* rhombohedral MnSnTe$_{2}$ (manganese tin telluride) [R$\bar{3}$m, no. 166], H interstitial: r²SCAN+rVV10 binding energy E$_{b}$ of one inserted H atom -1.06 eV, ΔV on adding one H atom 6.7 Å³, H-induced change in net cell magnetic moment (one atom added) 0.01 μ_B
* tetragonal ordered PdIn$_{0.5}$Ga$_{0.5}$ [P4/mmm, no. 123], H interstitial: r2SCAN meta-GGA binding energy E$_{b}$ of one inserted H atom -0.99 eV, ΔV on adding one H atom 6.1 Å³, H-induced change in net cell magnetic moment (one atom added) 0.00 μ_B